First-principles data

amorphous InGaZnO4 (cooled at 270 K/ps), In atom (neighbours O at 2.11, 2.19, 2.21, 2.23 and 2.41 Å; H at 1.76 Å; nearest metal Ga at 3.01 Å; 1.76 Å from the defect) at interstitial H (charge -1; as H on metal; nearest metals In at 1.8 Å, In at 2.8 Å, Zn at 3.1 Å, Ga at 3.1 Å and Zn at 3.3 Å)
functional: LAK ΔSCF on r2SCAN geometries
remark: not checked against measurements; a learned potential made the glass; usually not the lowest form at this charge; without the cell's charged background, about 0.2 eV higher per unit of positive charge
XPS chemical shift ΔEb of the In 3d level relative to its mean in the defect-free film: -0.66 eV